## FeGaF6 (R-3), (11-20) surface, ending in 2 F over F
r²SCAN+U results
surface energy: 0.8 J/m²

## Cd5HgO6(131) (C2/m), Cd5HgO6 termination above Cd5HgO6
r²SCAN results
surface energy: 0.7 J/m²